Calculated properties

K2HfTeO6 in Fm-3m was studied in r2SCAN, where its number of electrons in occupied 5p states per Te atom equals 1.2, its tellurium 5p band centre (filled states only, valence band top at zero) equals -5.60 eV, its number of electrons in occupied 2p states per O atom equals 5.1 and its oxygen 2p band centre (filled states only, valence band top at zero) equals -2.23 eV.